Calculated properties

Task: estimate the DFT (PBEsol) result for the band of the O-H stretch of hydrogen-bonded OH bonded to Si (the lower in wavenumber of 2 such; 2 modes per cell) at the reacting site before the step O-H* + SiMe3(NMe2) → O-SiMe3* + HNMe2 on hydroxylated α-quartz SiO₂(0001) with 9.7 geminal Si–OH per nm² (computational cell 1.4 nm² in area) (remark: not checked against measurements).
Answer: infrared intensity (per cell, field normal to the surface) 7.4 km/mol

Task: estimate the rev-vdW-DF2 result for the band of the antisymmetric N-H stretch of weakly hydrogen-bonded NH2 bonded to Si (one mode per cell) at the reacting site after the step N-H* + Hf(NMe2)4 → N-Hf(NMe2)3* + HNMe2 on (101̄0) face of beta-Si₃N₄ carrying 4.5 NH₂ sites and 4.5 NH sites per nm² (computational cell 1.3 nm² in area) (remark: not checked against measurements; the product may have lower forms).
Answer: infrared intensity (per cell, field normal to the surface) 0.2 km/mol

Task: estimate the DFT (PBEsol) result for the band of the symmetric Co-C stretch of CH bonded to two C and Co (one mode per cell) at the reacting site after the step CoCp(CO)2 → Co(C5H5)(CO)* + CO* on uncovered (110) face of molybdenum (computational cell 1.1 nm² in area) (remark: not checked against measurements; the product may have lower forms).
Answer: infrared intensity (per cell, field normal to the surface) 1.3 km/mol

Q: What does r2SCAN+rVV10 give for the band of the symmetric C-H stretch of CH2 bonded to C and N (2 modes per cell) at the reacting site after the step O-H* + Hf(NEtMe)4 → O-Hf(NEtMe)3* + HNEtMe on dimerized Ge(100)-(2×1) slab with one Ge–OH and one Ge–H bond per dimer (all Ge–OH on the same side of the row) (computational cell 1.3 nm² in area) (remark: not checked against measurements; the product may have lower forms)?
A: The infrared intensity (per cell, field normal to the surface) is 11 km/mol.

Task: estimate the DFT (PBEsol) result for the band of the rock of CH3 bonded to Si (the 2nd highest in wavenumber of 3 such; one mode per cell) at the reacting site after the step SiMe2(NMe2)2 → SiMe2(NMe2)* + NMe2* on bare monoclinic HfO2(-111) (1.3 nm² cell) (remark: not checked against measurements; the product may have lower forms).
Answer: infrared intensity (per cell, field normal to the surface) 0.0 km/mol

Q: What does rev-vdW-DF2 give for the band of the C-C stretch of CH bonded to two C (mixed with the bend of CH bonded to two C; the highest in wavenumber of 3 such; 2 modes per cell) at the reacting site after the step O-H* + SiPh(OMe)3 → O-SiPh(OMe)2* + MeOH on α-Al₂O₃(0001) (hydroxylated, bridging OH: 15.3 nm⁻²) (computational cell 1.4 nm² in area) (remark: not checked against measurements; the product may have lower forms)?
A: The infrared intensity (per cell, field normal to the surface) is 0.2 km/mol.

Q: What does r2SCAN+rVV10 give for the band of the rock of CH3 bonded to Ru and Si (the 2nd highest in wavenumber of 3 such; one mode per cell) at the reacting site before the step Cl* + SiMe3* → SiMe3Cl (earlier: SiMe3Cl dissociates at its bond to Cl) on uncovered (0001) face of ruthenium (computational cell 1.0 nm² in area) (remark: not checked against measurements)?
A: The infrared intensity (per cell, field normal to the surface) is 0.2 km/mol.

Task: estimate the r2SCAN+rVV10 result for the band of the umbrella of SiH3 bonded to Si (one mode per cell) at the reacting site after the step Si2H6(g) → Si2H5* + H* (at two bonded surface atoms (bare Si and bare Si)) on otherwise H-saturated Si(110) surface (computational cell 1.3 nm² in area) (remark: not checked against measurements; the product may have lower forms).
Answer: infrared intensity (per cell, field normal to the surface) 32 km/mol

Task: estimate the DFT (PBEsol) result for the band of the antisymmetric Si-C stretch of CH3 bonded to Si (mixed with the rock of CH3 bonded to Si; one mode per cell) at the reacting site after the step SiMe3(NMe2) → SiMe3* + NMe2* on clean InAs(110) (computational cell 1.6 nm² in area) (remark: not checked against measurements; the product may have lower forms; rough, from few k-points).
Answer: infrared intensity (per cell, summed over both in-plane directions) 17 km/mol

Q: What does r2SCAN+rVV10 give for the band of the Si-O stretch of O bonded to Ga and Si (mixed with the scissor of SiH2 bonded to two O; one mode per cell) at the reacting site after the step O-SiH3* + H2O → O-SiH2(OH)* + H2 (earlier: SiH3(NiPr2) binds at O-H and loses NiPr2 as HNiPr2) on a-InGaZnO₄ with 6.9 surface OH sites per nm² (computational cell 1.2 nm² in area) (remark: not checked against measurements; one small patch, and a learned potential made the glass; the product may have lower forms)?
A: The infrared intensity (per cell, field normal to the surface) is 1.0 km/mol.

Q: What does DFT (PBEsol) give for the band of the bend of OH bonded to Si (3 modes per cell) at the reacting site before the step O-H* + SiMe3(NMe2) → O-SiMe3* + HNMe2 on 4H-SiC(0001), with one OH on each top Si atom (1.0 nm² cell) (remark: not checked against measurements; an idealized termination)?
A: The infrared intensity (per cell, field normal to the surface) is 89 km/mol.

Q: What does rev-vdW-DF2 give for the band of the bend of IrH bonded to 9 Ir (the lower in wavenumber of 2 such; one mode per cell) at the reacting site after the step H2O → OH* + H* (H2O dissociates at a bond to H) on uncovered (111) face of iridium (computational cell 1.0 nm² in area) (remark: not checked against measurements; the product may have lower forms)?
A: The infrared intensity (per cell, field normal to the surface) is 0.0 km/mol.

Q: What does DFT (PBEsol) give for the band of the in-plane vibration of H bonded to three Rh (the higher in wavenumber of 2 such; one mode per cell) at the reacting site before the step Cl* + H* → HCl (earlier: HCl dissociates at a bond to H) on uncovered (111) face of rhodium (computational cell 1.0 nm² in area) (remark: not checked against measurements)?
A: The infrared intensity (per cell, field normal to the surface) is 0.0 km/mol.